First-principles data

reaction cyclo[C(CH3)CH2CH2CHCH]* → MeCpH* + H* on Al-terminated D023-ZrAl3(110), MeCpH: 1-methylcyclopentadiene by rev-vdW-DF2 (remark: not checked against measurements) => ΔE_rxn (species adsorbed separately) 0.32 eV
reaction MoO₂Br₂* + H* → MoO₂Br* + HBr* on Si-terminated Mo₅Si₃(110) by optB88-vdW//rev-vdW-DF2 (remark: this method puts whole depositions too far uphill) => ΔE_rxn (species adsorbed separately) 1.20 eV
amorphous SnO2, reaction Sn-O + HBr → Sn-Br + H-O of one molecule with one Sn-O bond, at one 2.04 Å bond picked for a low transition state, with the attacked Sn bonded to 6 O, and the leaving O to 3 Sn at angles of 100° and 121° to the bond by r2SCAN+rVV10 (remark: this method missed its lab check on reaction energies; a learned potential made the glass; other bonds change too; the search is unsure in glasses with a metal; the molecule splits at another bond first; the attacked bond doesn't fully break) => overall reaction energy from the free gas molecule and guest-free glass to the product (negative if downhill) 0.45 eV
elementary step cyclo[C(CH₂CO)CHCHCHCH]* → cyclo[C(CH₂C)CHCHCHCH]* + O* on the Ir(100) surface by RPBE//rev-vdW-DF2 (remark: not checked against measurements) => ΔE_rxn (species adsorbed separately) 0.07 eV
reaction NiCpN* → Ni(Cp)* + N* on Al-terminated Ni2Al3(10-11) by rev-vdW-DF2 (remark: this method puts whole depositions too far uphill) => ΔE_rxn (species adsorbed separately) -1.73 eV
elementary step MoF₅* → MoF₄* + F* on the Si-terminated (110) surface of Mo₃Si at a preadsorbed Si coverage of 17.7 nm⁻², 1.35 nm² cell by optB88-vdW//rev-vdW-DF2 (remark: this method puts whole depositions too far uphill; the surface itself rearranges; the search may have missed a lower arrangement of the layer) => ΔE_rxn (species adsorbed separately) -0.51 eV
iodine transfer from adsorbed Ta(NH)I₄ to the N-terminated ε-TaN(101̄1) surface to form adsorbed Ta(NH)I₃ by r2SCAN+rVV10//rev-vdW-DF2 (remark: this method puts whole depositions too far uphill; a pose with a barely broken bond is lower) => ΔE_rxn (species adsorbed separately) -0.31 eV
Mo(NH₃)(PF₃)₅* → Mo(NH₃)(PF₃)₄* + PF₃* on the Mo/N-terminated β-Mo₂N(001) surface by rev-vdW-DF2 (remark: this method puts whole depositions too far uphill) => ΔE_rxn (species adsorbed separately) -1.77 eV
otherwise clean AlN(10-10), reaction GaCl2* + H* → GaCl* + HCl(g) (elimination from an adsorbed fragment; the group's Cl leaves with the other site's H) at two bonded surface atoms (Al-H and N-GaCl2), 1.23 nm² cell by rev-vdW-DF2//r2SCAN+rVV10 (remark: not checked against measurements; the surface rearranged as it relaxed) => energy of the separated products relative to the initial state 0.89 eV
the reaction Ni(tmeda)Cl* → NiCl* + tmeda* on Al-terminated NiAl(100), tmeda: tetramethylethylenediamine by r2SCAN+rVV10//rev-vdW-DF2 (remark: this method puts whole depositions too far uphill) => ΔE_rxn (species adsorbed separately) 0.29 eV
H-terminated Si(110) (one H per surface Si atom), etch step (*Si)(*SiH)2Si• + ClF3(g) → (*Si)(*SiH)2SiF + ClF2(g) (the dangling bond taking F from ClF3), 1.25 nm² cell by RPBE//r2SCAN+rVV10 (remark: not checked against measurements; a structure isn't fully relaxed; other bonds change too) => overall reaction energy (isolated reactants to isolated products) -3.55 eV, energy required to desorb the volatile reaction product 1.93 eV
amorphous Zr2Al2O7, reaction Zr-O + H2 → Zr-H + H-O of one molecule with one Zr-O bond, lowest found in a search over such bonds by r2SCAN on r2SCAN+rVV10 geometries (remark: the same calculation in r2SCAN+rVV10 missed its lab check on reaction energies; a learned potential made the glass; the search is unsure in glasses with a metal; the attacked bond doesn't fully break) => overall reaction energy from the free gas molecule and guest-free glass to the product (negative if downhill) 0.66 eV
amorphous SiO₂ with a surface OH concentration of 4.1 per nm², reaction O-H* + O-SiH2Me* → (O)2SiHMe* + H2 (later ligand exchange; following O-H* + SiH3Me → O-SiH2Me* + H2; the grafted Si is bonded to one O of the surface), 1.45 nm² cell by ωB97M-V//r2SCAN+rVV10 (remark: not checked against measurements; one patch of a glass that a learned potential made) => E_rxn to fully separated products -0.71 eV, ΔE_rxn (adsorbed products, before desorption) -0.78 eV, E_des (product) 0.06 eV
reaction CN* → C* + N* on Al/Co-terminated CoAl(110) precovered with 6.6 AlCl per nm², 0.91 nm² cell by RPBE//rev-vdW-DF2 (remark: not checked against measurements; an adsorbed state may be short-lived) => ΔE_rxn (species adsorbed separately) 0.78 eV
hydroxylated monoclinic HfO₂(1̄11), with 2.3 terminal OH and 2.3 bridging OH per nm², reaction O-H* + O-GaMe2* → (O)2GaMe* + CH4 (later ligand exchange; following O-H* + GaMe3 → O-GaMe2* + CH4; the grafted Ga is bonded to one O and one OH of the surface), 1.31 nm² cell by RPBE//r2SCAN+rVV10 (remark: not checked against measurements) => energy of the separated products relative to the initial state 0.01 eV, reaction energy with the products still adsorbed 0.14 eV, energy cost of releasing the product molecule from the surface into the gas phase -0.13 eV
the reaction CH3CH2OH* → CH3CH2O* + H* on Rh(111) precovered with 1.9 (EtCp) per nm², 1.57 nm² cell by optB88-vdW//rev-vdW-DF2 (remark: not checked against measurements) => ΔE_rxn (species adsorbed separately) -0.12 eV
hydroxylated β-Ga₂O₃ substrate, (010) face, OH site density 5.8 nm^-2 (terminal) and 5.8 nm^-2 (bridging), reaction O-H* + O-GaCl2* → (O)2GaCl* + HCl (later ligand exchange; following O-H* + GaCl3 → O-GaCl2* + HCl; the grafted Ga is bonded to one O and two OH of the surface), 1.37 nm² cell by RPBE//r2SCAN+rVV10 (remark: not checked against measurements) => E_rxn to fully separated products 0.99 eV, energy change of reaction to the separated products at the most favorable site identified 0.97 eV, ΔE_rxn (adsorbed products, before desorption) 1.10 eV, E_des (product) -0.11 eV
β-Si₃N₄(0001) with NH₂ at 6.0 × 10¹⁴ cm⁻² and NH at 6.0 × 10¹⁴ cm⁻², reaction N-H* + N-B(NH2)2* → (N)2B(NH2)* + NH3 (condensation; following N-H* + BCl3 → N-BCl2* + HCl and then N-BCl2* + NH3 → N-BCl(NH2)* + HCl and then N-BCl(NH2)* + NH3 → N-B(NH2)2* + HCl; the grafted B is bonded to one NH of the surface), 1.50 nm² cell by r2SCAN+rVV10 (remark: not checked against measurements) => energy of the separated products relative to the initial state 1.08 eV, reaction energy with the products still adsorbed 1.20 eV
the reaction Si2H6* → 2 SiH3* on Mo(110) precovered with 3.6 Br per nm², 1.12 nm² cell by r2SCAN+rVV10//rev-vdW-DF2 (remark: not checked against measurements; an adsorbate has partly split; it may split as it lands; an adsorbed state may be short-lived) => ΔE_rxn (species adsorbed separately) -0.38 eV
non-crystalline Ta₃N₅, reaction Ta-N + H2 → Ta-H + H-N of one molecule with one Ta-N bond, at one 2.15 Å bond picked as typical, with the attacked Ta bonded to 6 N, and the leaving N to 4 Ta at angles of 77°, 103° and 163° to the bond by r2SCAN on r2SCAN+rVV10 geometries (remark: the same calculation in r2SCAN+rVV10 missed its lab check on reaction energies; a learned potential made the glass; the search is unsure in glasses with a metal; the attacked bond doesn't fully break) => overall reaction energy from the free gas molecule and guest-free glass to the product (negative if downhill) 0.80 eV
amorphous Ta₂O₅ with a surface OH concentration of 4.7 per nm², reaction O-H* + O-AlMeCl* → (O)2AlCl* + CH4 (later ligand exchange; following O-H* + AlMe2Cl → O-AlMeCl* + CH4; the grafted Al is bonded to one O and two OH of the surface), 1.27 nm² cell by HSE06-D3(BJ)//r2SCAN+rVV10 (remark: not checked against measurements; one patch of a glass that a learned potential made) => E_rxn to fully separated products -0.20 eV, energy change of reaction to the separated products at the most favorable site identified -0.42 eV, ΔE_rxn (adsorbed products, before desorption) -0.44 eV, E_des (product) 0.24 eV
reaction Ti(CH3CH(CH2)O)(CH3CH(CH3)O)* → Ti(CH3CH(CH3)O)* + CH3CH(CH2)O* on Si/Ti-terminated Ti5Si3(0001) by RPBE//rev-vdW-DF2 (remark: this method puts whole depositions too far uphill; the program warned about an electronic state) => ΔE_rxn (species adsorbed separately) 0.49 eV
reaction Si₂H₆* → 2 SiH₃* on Si-terminated TaSi₂(101̄2) precovered with 9.2 Cl per nm², 1.53 nm² cell by optB88-vdW//rev-vdW-DF2 (remark: not checked against measurements; the surface itself rearranges; the layer rearranges into a lower form than its reference; it may split as it lands; the layer rearranges into a higher form than its reference, and a lower one may exist; the layer has a lower arrangement that the search missed; may include a further rebuilding of the surface; the layer is metastable) => ΔE_rxn (species adsorbed separately) 1.65 eV
non-crystalline CaMgSi₂O₆, reaction Ca-O + H2 → Ca-H + H-O of one molecule with one Ca-O bond, at one 2.36 Å bond picked as typical, with the attacked Ca bonded to 6 O, and the leaving O to 1 Si, 1 Mg and 1 Ca at angles of 104° and 129° to the bond by r2SCAN+rVV10 (remark: this method missed its lab check on reaction energies; a learned potential made the glass; other bonds change too; the search is unsure in glasses with a metal; the attacked bond doesn't fully break) => overall reaction energy from the free gas molecule and guest-free glass to the product (negative if downhill) 2.28 eV
the reaction SiH2I2* → SiHI2* + H* on Si-terminated MnP-type RhSi(011) (axes b < a < c) precovered with 8.2 I per nm², 1.58 nm² cell by optB88-vdW//rev-vdW-DF2 (remark: not checked against measurements; the layer rearranges into a higher form than its reference, and a lower one may exist) => ΔE_rxn (species adsorbed separately) 1.39 eV
the reaction SiH3N(CH3)2* → SiH2N(CH3)2* + H* on Si-terminated C54-TiSi2(111) precovered with 8.8 Si per nm², 1.36 nm² cell by optB88-vdW//rev-vdW-DF2 (remark: not checked against measurements) => ΔE_rxn (species adsorbed separately) -0.24 eV
SiHCl₃* dissociation into SiCl₃* and H* on the Si-terminated (112) surface of tetragonal WSi₂ with 12.9 preadsorbed O atoms per nm², 1.24 nm² cell by RPBE//rev-vdW-DF2 (remark: not checked against measurements; the surface itself rearranges; may include a further rebuilding of the surface) => ΔE_rxn (species adsorbed separately) 0.00 eV
Ge(111) with one H on each top Ge atom, etch step (*Ge)GeF3 + F(g) → *Ge• + GeF4(g) (F• breaking the last Ge-Ge back bond), 1.25 nm² cell by RPBE//r2SCAN+rVV10 (remark: not checked against measurements; its electronic state is in doubt) => overall reaction energy, separated reactants to separated products -2.91 eV
otherwise clean AlSb(110), reaction CH3* + H* → CH4(g) (recombinative desorption) at two bonded surface atoms (Al-CH3 and Sb-H), 1.61 nm² cell by RPBE//r2SCAN+rVV10 (remark: not checked against measurements) => E_rxn to fully separated products -0.54 eV, ΔE_rxn (adsorbed products, before desorption) -0.43 eV, E_des (product) -0.12 eV
(110)-oriented AlAs surface, otherwise free of adsorbates, reaction SiH3* → SiH2* + H* (decomposition of an adsorbed fragment; the group's H moves to a surface Al atom that is two bonds from its site, and its Si atom bonds to a surface As atom that is three or more bonds from its site) at two bonded surface atoms (Al-SiH3 and As-H), 1.36 nm² cell by HSE06-D3(BJ)//r2SCAN+rVV10 (remark: not checked against measurements) => energy of reaction 0.02 eV, reaction energy (to the product, at the best site found) -0.14 eV
the reaction Hf(N(CH3)2)2(NH3)(Cp)* → Hf(N(CH3)2)2(Cp)* + NH3* on Hf/N-terminated HfN(100) by optB88-vdW//rev-vdW-DF2 (remark: this method puts whole depositions too far uphill) => ΔE_rxn (species adsorbed separately) -0.90 eV
phosphosilicate glass (PSG) with P:Si = 1:8 (Si₃₂P₄O₇₄ model), reaction P=O + H2 → P(H)-OH of one molecule with one P=O bond, lowest found in a search over such bonds by r2SCAN on r2SCAN+rVV10 geometries (remark: the same calculation in r2SCAN+rVV10 missed its lab check on reaction energies; the glass is a bond-switching model) => overall reaction energy from the free gas molecule and guest-free glass to the product (negative if downhill) 0.64 eV